Computed values

clean alpha-Al$_{2}$O$_{3}$ (0001), ordered monolayer of the thiol C12H10S (R-SH → RS* + H*, R = biphenyl-4-yl, H* on a surface anion), 3.41 molecules per nm², 2 per cell by optB88-vdW on rev-vdW-DF2 geometries (remark: this kind of calculation missed its lab check; such changes were mostly too negative) → change in work function on coating (the step in the vacuum level, with no band bending) 0.59 eV
bare W(110), ordered monolayer of the thiol C6H5F9S (R-SH → RS* + ½ H2, R = 1H,1H,2H,2H-perfluorohexyl), 2.83 molecules per nm², 1 per cell by r2SCAN+rVV10 on rev-vdW-DF2 geometries (remark: this kind of calculation missed its lab check; such changes were mostly too negative) → change in work function on coating -0.34 eV